Within r2SCAN meta-GGA, EuAgTeF (P4/nmm) (+3% uniaxial strain along [110]) is found to have a volume of 22.3 Å³ per atom. MgZn3Hg2S6 (P1) was studied in DFT (PBEsol) (remark: doubtful), where its static dielectric constant equals 11.0. C6H4F4Br2N2 (P-1) was studied in RS-DDH, where its calculated band gap equals 6.79 eV. Within HSE03, CaPt4In2Sn (R-3m) is found to have a calculated band gap of 0.00 eV.